Calculated properties

We ran PBEsol on the band of the O-H stretch of hydrogen-bonded OH bonded to Si (one mode per cell) at the reacting site after the step O-H* + O-SiMe2(NMe2)* → (O)2SiMe2* + HNMe2 (earlier: SiMe2(NMe2)2 binds at O-H and loses NMe2 as HNMe2) on a-SiO2 (4.1 OH/nm²) (slab model with a cell area of 1.5 nm²) (remark: one small patch, and a learned potential made the glass; the product may have lower forms) and found that its mean length of the stretching bonds is 0.992 Å.
When the band of the Si-H stretch of SiH bonded to Ge and two Si (one mode per cell) at the reacting site before the step H* + Cl* → HCl(g) (at the two atoms of one dimer (Si-H and Ge-Cl)) on otherwise clean Si(001)-2×1 (2.4 nm² cell) is calculated with PBEsol, the mean length of the stretching bonds is 1.503 Å.